Computed values

Formula, Space group, Case, Theory, Remark, Surface energy [J m⁻²]
C54 Ge2Ti, -, "(001)-oriented surface, 4.4 Å film", GGA-PBE, -, 1.30
FeB, Pnma, "(001) surface, 3.9 Å film", DFT-LDA, -, 3.56
ordered Mg0.2Zn0.8S0.2Se0.8, "R3m, no. 160", "(11-20)-oriented surface, 4.0 Å film", PET-OMat-S+D3(BJ) (machine-learned potential), -, 0.47
CuNi3, "Pm-3m, no. 221", "(111)-oriented surface, 4.0 Å film", GGA-PBE, doubtful: it includes the strain energy of another functional's geometry, 1.71
ordered AlP0.8As0.2, "I-4, no. 82", "(100)-oriented surface, 8.8 Å film", DFT-LDA, doubtful: it includes the strain energy of another functional's geometry, 1.65
L12 FePd3, "Pm-3m, no. 221", "(111)-oriented surface, 4.4 Å film", SevenNet-0 (machine-learned potential), -, 1.14
ordered Sn0.5Si0.5C, "P63mc, no. 186", "(11-20)-oriented surface, 8.4 Å film", PET-OMat-S (machine-learned potential), -, 1.70
CoFeNi, "C2/m, no. 12", "(100)-oriented surface, 18.1 Å film", PET-OMat-S (machine-learned potential), -, 1.99
Co4Cu, "Immm, no. 71", "(001)-oriented surface, 18.2 Å film", GGA-PBE, doubtful: it includes the strain energy of another functional's geometry, 2.44
TiAg, P4/nmm, "(100) surface, 8.5 Å film", r²SCAN, -, 1.81
delafossite CoO2Pt, -, "(11-20)-oriented surface, 4.3 Å film", GGA-PBE, -, 1.60
tetragonal LaC2, I4/mmm, "(001) surface, 13.1 Å film", GGA-PBEsol, -, 0.90
CaN2ScTl, "R3m, no. 160", "(11-20)-oriented surface, 6.8 Å film", GGA-PBEsol, -, 1.35
ordered CdS0.5Se0.5, "P3m1, no. 156", "(11-20)-oriented surface, 6.3 Å film", DFT-LDA, -, 0.46
MoGe2, Pnma, "(010) surface, 3.5 Å film", PET-OMAD-S (machine-learned potential), -, 1.89
Mo2Si6W, "C222, no. 21", "(001)-oriented surface, 19.7 Å film", PET-OMAD-S (machine-learned potential), -, 1.83